Simulation summary

[transition-state theory on optB88-vdW//r²SCAN+rVV10] clean (100)-oriented TiN surface, reaction NiCp2 → Ni(C5H5)* + C5H5* (NiCp2 = bis(cyclopentadienyl)nickel) at a full inhibitor layer of aniline (bound by aniline → C6H6N* + ½ H2; 4.5 per nm²), 1.78 nm² periodic slab, gas held at 10 Pa (remark: not checked against measurements; from a constrained structure, not a true saddle; its electronic state is in doubt; the final products' energy is unknown; with estimated vibrations): log10(r_net / s⁻¹) per site at 150 °C, competing reactions neglected = -87.1, log10(r_net / s⁻¹) per site at 250 °C, competing reactions neglected = -70.4, log10(r_net / s⁻¹) per site at 350 °C, competing reactions neglected = -59.1
[r²SCAN+rVV10] clean (110) surface of tungsten, reaction C8H17S* + H2O → OctSH + OH* at a full inhibitor layer of 1-octanethiol (bound by OctSH → C8H17S* + ½ H2; 6.1 per nm²), slab cell with a surface area of 1.48 nm² (remark: this method missed its lab check on layers' densities and losses): reaction energy before product desorption, relative to the separated reactants = 0.93 eV, net reaction energy with reactants and products at infinite separation = 2.23 eV, overall energy change from isolated reactants to isolated products (with annealing of the surface) = 2.09 eV, by-product desorption energy = 1.30 eV
[transition-state theory on r²SCAN+rVV10] amorphous HfO2 with 6.7 OH per nm², reaction [C7H7N]H* + Hf(NMe2)4 → [C7H7N]Hf(NMe2)3* + HNMe2 (Hf(NMe2)4 = tetrakis(dimethylamido)hafnium) at a full inhibitor layer of p-toluidine (bound by toluidine + OH* → C7H8N* + H2O; 4.2 per nm²), 1.19 nm² cell, gas at 10 Pa (remark: not checked against measurements; from a constrained structure, not a true saddle; one patch of a glass that a learned potential made; with estimated vibrations): log10 of the attempt frequency for reaction from the adsorbed state in s⁻¹ at 250 °C = 7.5, log10[k(250 °C)/s⁻¹] for the adsorbed precursor state reacting = -36.8
[transition-state theory on HSE06-D3(BJ)//r²SCAN+rVV10] model SiOCH: methylated a-SiO2, 2.8 Si-CH3 nm⁻², 1.4 OH nm⁻², reaction O-H* + Ru(EtCp)(NC4H4) → O-Ru(NC4H4)* + EtCpH (Ru(EtCp)(NC4H4) = (ethylcyclopentadienyl)(pyrrolyl)ruthenium), 1.45 nm² periodic slab, gas held at 10 Pa (remark: r2SCAN+rVV10 missed its lab check on sticking probabilities; a lower path may exist; one patch of a glass that a learned potential made; the slab may have a lower form): log10[k(250 °C)/s⁻¹] for the adsorbed precursor state reacting = -12.4